DFT results

Hf2WNi in P4/mmm by r²SCAN => interband ε2 (3 eV) 15, interband ε2 (5 eV) 14
Sc3Se2S2 in C2/m by r²SCAN => elastic constant (C11) 103 GPa, elastic constant (C12) 42.0 GPa, elastic constant (C13) 36.1 GPa, elastic constant (C22) 133 GPa, elastic constant (C23) 26.5 GPa, elastic constant (C33) 127 GPa
tetragonal La2Ni4AuAs3 (lanthanum nickel gold arsenide) in #115 by r²SCAN => states at Fermi level with spin-orbit coupling 0.48 per eV per atom
monoclinic TiPd3Zn intermetallic in #15 by r²SCAN => elastic constant (C11) 271 GPa, elastic constant (C12) 144 GPa, elastic constant (C13) 108 GPa, elastic constant (C22) 237 GPa, elastic constant (C23) 130 GPa, elastic constant (C33) 281 GPa
tetragonal Sc3PtAu2 intermetallic in #123 by r²SCAN => absorption of a small sphere in water (400 to 700 nm) 29 μm²/μm³, absorption of a small sphere in water (700 to 1350 nm) 6.7 μm²/μm³
triclinic Co(N2H5)2(SO4)2 in #2 by HSE => calculated least direct gap 5.02 eV
tetragonal Ba2Mg4AgGe3 (barium magnesium silver germanide) in #115 by r²SCAN => electrons per atom (filled shells, Ba 5p) 6.0, band centre from the Fermi level (filled shells, Ba 5p) -13.83 eV, electrons per atom (filled shells, Ag 4d) 9.9, band centre from the Fermi level (filled shells, Ag 4d) -5.44 eV, electrons per atom (filled shells, Ge 4s) 1.7, band centre from the Fermi level (filled shells, Ge 4s) -8.14 eV
monoclinic Cu2HgF4 (copper mercury fluoride) in #15 by r²SCAN => nearest neighbours (Cu–F) 1.89 Å, nearest neighbours (Hg–Hg) 2.78 Å
orthorhombic CuInHfTe2S in #63 by r²SCAN => electron density of states mass 0.35 m_e, effective density of conduction states at 300 K 5.2e+18 per cm³, distance to the next conduction band 0.15 eV, hole mass 0.27 m_e, hole density of states mass 0.61 m_e, effective density of valence states at 300 K 1.2e+19 per cm³
monoclinic NaOsOCl4 in #12 by r²SCAN+rVV10 => mean electron mass 5.50 electron masses
hexagonal YScSi4CN6 in #186 by r²SCAN => electrons per atom (filled shells, C 2p) 3.9, band centre from the valence band top (filled shells, C 2p) -3.34 eV, electrons per atom (filled shells, N 2p) 4.4, band centre from the valence band top (filled shells, N 2p) -3.02 eV
hexagonal manganese monoselenide (MnSe) in #186 by r²SCAN shifted to the HSE06 gap => refractive index at long wavelengths 2.36, electronic permittivity 5.57, refractive index at 589 nm 2.51, birefringence at long wavelengths 0.042, birefringence at 589 nm 0.058, Abbe number 12 [observed: MnSe (cubic, Fm-3m): refractive index = 2.697; MnSe (α, Fm-3m): electronic permittivity = 8 (between 0.1 and 1.0 eV, infrared reflectivity dispersion analysis)]